compound & space group & system & method & remark & electron affinity [eV] \\
\hline
barium osmium hydride Ba2OsH6 & Fm-3m & (111) surface plane, 9.2 Å film & HSE06 & - & 0.80 \\
yttrium lutetium scandium oxide Y2LuScO6 & P2_1/c & (010) surface plane, 5.5 Å film & HISS & - & 1.96 \\
half-Heusler RhTiSb & - & (110) surface plane, 8.6 Å film & r²SCAN+D3(BJ)-ATM & - & 4.07 \\
strontium magnesium arsenide SrMg2As2 & P-3m1 & (10-11) surface plane, 13.5 Å film & HISS & - & 1.99 \\
BiAsSe & Pnma & (110) surface, 8.7 Å film & mBEEF & - & 3.98 \\
barium indium tantalum oxide BaInTaO5 & - & slab cut parallel to the (110) plane, about 11 Å thick (on the ordered crystal's own axes) & r2SCAN & - & 2.48 \\
TaLa2N3O & Immm & (100) surface plane, 7.9 Å film & HISS & - & 1.27 \\
ordered GaTe0.5S0.5 & P6_3mc & two-dimensional crystal, 1 layer & r²SCAN+D3(BJ) & doubtful & 3.65 \\
Tl2SeBr6 & I4/m & (101) surface plane, 17.7 Å film & GAM & - & 4.49 \\
magnesium cadmium nitride Mg2CdN2 & I4/mmm & (110) surface plane, 4.4 Å film & HSE06 & - & 3.25 \\
rutile VO2 & - & (101) surface plane, 4.8 Å film & HSE06 & doubtful: the cells may be in different spin or electronic states, so their differences needn't come from the stated change & 4.84 \\
CsGaBr4 & Pnma & (001) surface, 10.0 Å film & PBEsol & - & 3.50 \\
Sr-Cu-Bi compound SrCuBi & R3m & (11-20) surface plane, 9.1 Å film & r²SCAN+SOC & - & 3.13 \\
K2MoO2S2 & C2/c & (001) surface, 8.2 Å film & r2SCAN & - & 3.40 \\
MgAs2O6 & P-31m & (11-20) surface plane, 9.6 Å film & r2SCAN & - & 5.31 \\
Al2SbBi & I-42d & (110) surface plane, 17.7 Å film & r²SCAN+rVV10 & - & 4.02 \\